Simulation summary

AlAsSiO in P4/nmm by r2SCAN → V/N 16 Å³/atom